First-principles data

compound  space group  system  method  surface formation energy [J/m2]
monoclinic MgSnSi2O6(001)  C2/c  t_film = 10.3 Å  r²SCAN  0.8
tetragonal MgLaIrGe2(100)  I-4m2  t_film = 10.4 Å  SevenNet-0 (machine-learned potential)  0.9
tetragonal ordered LiBr0.5I0.5(110)  I-42d  t_film = 10.7 Å  SevenNet-l3i5 (machine-learned potential)  0.1
monoclinic Ba2CN2Br2(010)  C2/m  t_film = 6.9 Å  PET-OMat-S (machine-learned potential)  0.3